Task: estimate the r2SCAN+rVV10 result for initially bare Nb(110), after adsorbing 13.0 I per nm² (0.92 nm² cell) (remark: a rebuilt layer, which a real surface needn't reach).
Answer: mean Bader charge before the modification, lifted surface Nb bonded to 5 I of the added atoms -0.10 e, average Bader atomic charge after the modification, for lifted surface Nb bonded to 5 of the added I 0.96 e, mean length before the modification step of the back bonds to niobium that remain intact, at a lifted surface niobium atom bonded to 5 of the added iodine atoms 2.846 Å and average length of the intact Nb–Nb back bonds after surface modification, for a lifted surface Nb bonded to 5 added I 3.065 Å